Computed values

ordered Sc$_{0.75}$Al$_{0.25}$N (I4/mmm), P = 10 GPa
functional: PBEsol
atomic volume: 10.1 Å^3/atom

Ca$_2$NiAuN (P4/mmm)
functional: LDA
atomic volume: 16.8 Å^3/atom

Ba$_6$SSe$_3$Te$_2$ (C2/m)
functional: PBEsol
atomic volume: 36.7 Å^3/atom

ordered Zn$_{0.5}$Cd$_{0.5}$S$_{0.5}$Se$_{0.5}$ (Cm)
functional: rev-vdW-DF2
atomic volume: 24.7 Å^3/atom

ordered AlAs$_{0.8}$Sb$_{0.2}$ (I$\bar{4}$m2)
functional: GFN1-xTB (tight binding)
atomic volume: 22.4 Å^3/atom

PbSn$_4$SeTe$_4$ (I4mm)
functional: LDA
atomic volume: 30.0 Å^3/atom

ScPt2Al3 (P6/mmm)
functional: r2SCAN
atomic volume: 16.6 Å^3/atom

HfInN2 (P4/mmm)
functional: HSE06
atomic volume: 12.3 Å^3/atom